- Mg3Ag13 (P4mm, no. 99): PET-OMAD-S (machine-learned potential) softest optical mode frequency at q = 0 (negative if unstable) 45.35 cm^-1